DFT results

orthorhombic InS [Pnnm] by r²SCAN+rVV10 → ρ 5.15 g/cc, atomisation energy per atom 3.57 eV/atom [expt.: density 5.18 g/cm³]
Nd4NiSi3O13 [P63] by r2SCAN meta-GGA → ρ 5.84 g/cc, formation energy with respect to competing phases 27 meV per atom
Se6S2 [P21/c] by r2SCAN meta-GGA → formation enthalpy 0.0 eV/atom
GeSi3 [I-42d], (112) surface by r2SCAN meta-GGA (remark: may be polar) → surface energy σ 1.6 J/m^2